{"formula": "Br", "sg": "Cmce", "case": "at 4 GPa", "xc": "r2SCANh", "calculated smallest direct gap [eV]": 2.622}
{"formula": "TlGeBiI6", "sg": "P312", "xc": "B1WC", "calculated smallest direct gap [eV]": 2.588}